amorphous InGaZnO4 of low density (4.75 g/cm³), O atom (bonded to 2 In and 1 Zn; 2.90 Å from the defect) at interstitial H (charge +1; as a hydroxyl; nearest metals In at 2.7 Å, In at 2.8 Å, Zn at 2.9 Å, In at 3.2 Å and In at 3.6 Å) by r2SCAN (remark: such values missed their lab check; a learned potential made the glass; includes a lasting rearrangement of the glass) → ¹⁷O quadrupole coupling constant (C_Q) 5.56 MHz, quadrupole asymmetry parameter η 0.42